Simulation summary

Formula  Space group  Theory  Calculated band gap [eV]
LiNiGe  P4/nmm, tetragonal  r²SCAN  0.00